{"formula": "Ca2GeO4", "sg": "Ama2", "xc": "r²SCAN", "remark": "without LO-TO splitting", "top optical phonon [cm-1]": 755}
{"formula": "YClBr2", "sg": "C2/m", "case": "+0.75% isotropic strain within the (001) plane", "xc": "r²SCAN+D3(BJ)", "remark": "without LO-TO splitting", "top optical phonon [cm-1]": 260}